DFT results

HSE06-D3(BJ)//r2SCAN+rVV10 gives the ligand transfer F* + HI → I* + HF, which hands I to a top Al atom (originally bonded to 5 F) on (11-20) surface of α-AlF3 (A = 1.39 nm² per surface cell) (remark: not checked against measurements) an E(most strongly bound state found) − E(separated reactants) of -1.00 eV and a ΔE_r from the lowest-energy bound state found to the separated products of 1.17 eV.

HISS gives a Si dangling bond (backed by three N) with added F near the interface of Si3N4 on the polar faces of Al0.25Ga0.75N (5.1 Å into the amorphous Si3N4 from interface 2, the N face, (000-1), of Al0.25Ga0.75N against Si3N4) (remark: one site in one model; shallow levels aren't counted; a lower structure may be missing) a stable charge state across the Al0.25Ga0.75N band gap of 0.00 e.